Calculated properties

crystal, case, functional, remark, long-range migration barrier from the deepest site (charge +1) [eV]
H_i in a-In-Zn-O (In:Zn = 1:2), 156-atom model no. 7, DD-PBE0, "a learned potential made the glass; the activation energy is too high, to judge by measurements; corrected for the glass's own relaxation", 1.00